Simulation summary

PtCs2C2 in #164, (11-20) slab, 11.5 Å thin film by DFT-r2SCAN → computed band gap 1.1 eV
MoSeTe in #164, nanosheet, 2-layer by HSE06@PBE → computed smallest direct gap 1.927 eV